With harmonic transition-state theory on optB88-vdW//rev-vdW-DF2, we obtain for the RhF6* + Al* → RhF5* + AlF* step on the (111) surface of Rh (remark: the same calculation in rev-vdW-DF2 missed its lab check on barriers; the barrier may be too low, as DFT didn't follow the whole path; a lower minimum lies just before the saddle) a log10 of the forward rate constant in s⁻¹ (200 °C, per site at unit coverages) of 11.4, a log10 of the forward rate constant in s⁻¹ (300 °C, per site at unit coverages) of 11.7 and a log10 of the forward rate constant in s⁻¹ (400 °C, per site at unit coverages) of 11.8.
Calculations on the reaction HF* → F* + H* on Si-terminated tetragonal MoSi2(112) precovered with 14.5 F per nm² (1.24 nm² cell) with harmonic transition-state theory on r2SCAN+rVV10//rev-vdW-DF2 (remark: the same calculation in rev-vdW-DF2 missed its lab check on clean surfaces' barriers; the surface itself rearranges; an adsorbed state may be short-lived; the layer has a lower arrangement that the search missed; the layer rearranges into a higher form than its reference, and a lower one may exist; may include a further rebuilding of the surface) yield a log10 of the forward rate constant in s⁻¹ (200 °C) of 3.6, a log10 of the forward rate constant in s⁻¹ (300 °C) of 5.0 and a log10 of the forward rate constant in s⁻¹ (400 °C) of 6.0.
With harmonic transition-state theory on r2SCAN+rVV10//rev-vdW-DF2, we obtain for the reaction CH3OH* → CH3O* + H* on Ru(0001) precovered with 1.3 (EtCp) per nm² (1.59 nm² cell) (remark: the same calculation in rev-vdW-DF2 missed its lab check on clean surfaces' barriers) a log10 of the forward rate constant in s⁻¹ (200 °C) of 8.5, a log10 of the forward rate constant in s⁻¹ (300 °C) of 9.1, a log10 of the forward rate constant in s⁻¹ (400 °C) of 9.6 and a log10 of the backward rate constant in s⁻¹ (300 °C, per site at unit coverages) of 2.5.
With harmonic transition-state theory on rev-vdW-DF2, we obtain for the Ir(CH2CHCH2)(CO)3* + O* → Ir(CH2CHCH2)(CO)2* + CO2* step on the (111) surface of Ir (remark: this method missed its lab check on barriers; a bond is so stretched that an adsorbate may be little more than its pieces; a ligand is bound by another atom than usual; a lower path, on which other bonds change too, may exist; only an estimate, as no saddle converged; further bonds break past the saddle) a log10 of the forward rate constant in s⁻¹ (200 °C, per site at unit coverages) of 1.1, a log10 of the forward rate constant in s⁻¹ (300 °C, per site at unit coverages) of 3.1 and a log10 of the forward rate constant in s⁻¹ (400 °C, per site at unit coverages) of 4.6.
Calculations on the CCHCH2O* + O* → CCHCHO* + OH* step on the (0001) surface of Co with harmonic transition-state theory on optB88-vdW//rev-vdW-DF2 (remark: the same calculation in rev-vdW-DF2 missed its lab check on barriers) yield a log10 of the forward rate constant in s⁻¹ (200 °C, per site at unit coverages) of 2.4, a log10 of the forward rate constant in s⁻¹ (300 °C, per site at unit coverages) of 4.3, a log10 of the forward rate constant in s⁻¹ (400 °C, per site at unit coverages) of 5.6 and a log10 of the backward rate constant in s⁻¹ (300 °C, per site at unit coverages) of 3.7.
With harmonic transition-state theory on r2SCAN+rVV10//rev-vdW-DF2, we obtain for the reaction MoCl5* → MoCl4* + Cl* on Mo(110) precovered with 8.0 Cl per nm² (1.12 nm² cell) (remark: the same calculation in rev-vdW-DF2 missed its lab check on clean surfaces' barriers; the layer rearranges into a higher form than its reference, and a lower one may exist; an adsorbed state may be short-lived; the barrier may be too high, as the path starts above the reactants' lowest state; the barrier may be too low, as DFT didn't follow the whole path) a log10 of the forward rate constant in s⁻¹ (200 °C) of 6.8, a log10 of the forward rate constant in s⁻¹ (300 °C) of 7.8, a log10 of the forward rate constant in s⁻¹ (400 °C) of 8.5 and a log10 of the backward rate constant in s⁻¹ (300 °C, per site at unit coverages) of 9.1.
With harmonic transition-state theory on RPBE//rev-vdW-DF2, we obtain for the CH2CO* + O* → CHCO* + OH* step on the (111) surface of Ni a log10 of the forward rate constant in s⁻¹ (200 °C, per site at unit coverages) of 3.0, a log10 of the forward rate constant in s⁻¹ (300 °C, per site at unit coverages) of 4.8, a log10 of the forward rate constant in s⁻¹ (400 °C, per site at unit coverages) of 6.1 and a log10 of the backward rate constant in s⁻¹ (300 °C, per site at unit coverages) of 2.8.
With harmonic transition-state theory on optB88-vdW//rev-vdW-DF2, we obtain for the reaction CN* → C* + N* on Ni/Si-terminated NiSi(010) (axes b < a < c) (remark: the same calculation in rev-vdW-DF2 missed its lab check on barriers) a log10 of the forward rate constant in s⁻¹ (200 °C) of -5.9, a log10 of the forward rate constant in s⁻¹ (300 °C) of -2.6, a log10 of the forward rate constant in s⁻¹ (400 °C) of -0.3 and a log10 of the backward rate constant in s⁻¹ (300 °C, per site at unit coverages) of -6.5.
Calculations on dissociation of adsorbed SiCl2N(CH3)2 into SiClN(CH3)2* and Cl* on Si-terminated Mo3Si(110) with harmonic transition-state theory on rev-vdW-DF2 (remark: this method missed its lab check on barriers) yield a log10 of the forward rate constant in s⁻¹ (200 °C) of 9.0, a log10 of the forward rate constant in s⁻¹ (300 °C) of 9.7, a log10 of the forward rate constant in s⁻¹ (400 °C) of 10.2 and a log10 of the backward rate constant in s⁻¹ (300 °C, per site at unit coverages) of 9.8.
Calculations on CH2C(O)CHC(O)O* dissociation into CH2C(CH)O* and CO2* on Cu(111) with harmonic transition-state theory on rev-vdW-DF2 (remark: this method missed its lab check on barriers) yield a log10 of the forward rate constant in s⁻¹ (200 °C) of 3.3, a log10 of the forward rate constant in s⁻¹ (300 °C) of 5.2, a log10 of the forward rate constant in s⁻¹ (400 °C) of 6.6 and a log10 of the backward rate constant in s⁻¹ (300 °C, per site at unit coverages) of 8.2.